Calculated properties

crystal; symmetry; functional; K0 [GPa]
Cu2MgCa3; P4/mmm; GGA-PBEsol; 34